We ran r2SCAN on La4 Pb5 (C2/m, #12) and found that its ΔHf is -0.76 eV/atom.
We ran r2SCAN+rVV10 on Na2ZnGeO4 (I-4) and found that its ΔHf is -1.91 eV/atom.
We ran r2SCAN on F2 Li1 S1 Y1 (Cmcm, #63) and found that its ΔHf is -3.24 eV/atom.
When Cl3 Ge1 H4 P1 (R3m, #160) is calculated with r2SCAN+D4, the ΔHf is -0.53 eV/atom.
When HfGa3 (I4/mmm) is calculated with PBE, the ΔHf is -0.38 eV/atom.
When Pt3 Sb1 (I4/mmm, #139) is calculated with PBE, the ΔHf is -0.18 eV/atom.
When Na5 O4 Tl1 (P21212, #18) is calculated with r2SCAN, the ΔHf is -1.31 eV/atom.
When Cr1 Ge1 O5 Y1 (C2/c, #15) is calculated with r2SCAN+U, the ΔHf is -2.71 eV/atom.
We ran PBE on Os2 Ta1 Y1 (Fm-3m, #225) and found that its ΔHf is -0.19 eV/atom.
We ran PBE on Ga1 O4 P1 (Cmcm, #63) and found that its ΔHf is -2.03 eV/atom. Experiment gives Ga1 O4 P1 (trigonal, P3121) a formation enthalpy of -2.441 eV/atom.
When Br6 Co2 Cr1 (Pnnm, #58) is calculated with r2SCAN+U+rVV10, the ΔHf is -0.72 eV/atom.
We ran r2SCAN on Fe2 N3 Sr1 (Cmc21, #36) and found that its ΔHf is -0.42 eV/atom.
We ran r2SCAN on Au3 Cd3 Ga1 (R-3c, #167) (spin polarization neglected) and found that its ΔHf is -0.10 eV/atom.
When ThTi2H6 (R3) is calculated with PBEsol, the ΔHf is -0.57 eV/atom.
When Al1 As2 Au1 Rb2 (P42/m, #84) is calculated with r2SCAN, the ΔHf is -0.65 eV/atom.
When K1 S2 Sc1 (R-3m, #166) is calculated with r2SCAN+rVV10, the ΔHf is -2.06 eV/atom.
We ran r2SCAN on As1 Fe1 Mg1 (Pnma, #62) and found that its ΔHf is -0.34 eV/atom.
When Ce1 Hf2 O6 (I4/mmm, #139) is calculated with r2SCAN+U, the ΔHf is -3.75 eV/atom.
We ran r2SCAN+rVV10 on Br7 Cu1 Li1 Nb1 (C2, #5) and found that its ΔHf is -1.00 eV/atom.
When LuThBi (I4/mmm) is calculated with r2SCAN+rVV10, the ΔHf is -0.55 eV/atom.
When Ba1 Cu2 S4 Ti1 (Pma2, #28) is calculated with PBE, the ΔHf is -1.20 eV/atom.
When As2 O3 (C2, #5) is calculated with r2SCAN+rVV10, the ΔHf is -1.27 eV/atom. In the lab, As2 O3 (phase not stated) shows a formation enthalpy of -157 kcal/mol (298 K).
When Sc1 Si6 Zr2 (Cmcm, #63) is calculated with r2SCAN, the ΔHf is -0.62 eV/atom.
When Br3 In1 Mg1 (Pnma, #62) is calculated with r2SCAN+rVV10, the ΔHf is -1.32 eV/atom.